Calculated properties

Q: What does DD-PBE0 on HSE06 geometries give for Mn_Si in c-silicon (charge -1, spin 2, about Cs symmetry, nucleus: Si with 3 Si at 2.32 to 2.36 Å and 1 Mn at 2.43 Å, 2.43 Å from the atom with the most spin, mean of 2 alike) (remark: may be spin-contaminated; the isotropic part lacks core polarization)?
A: The ²⁹Si Fermi contact term is 21.3 MHz and the axial spin-dipolar term b of the ²⁹Si A-tensor (A∥ = a_iso + 2b) is 0.97 MHz.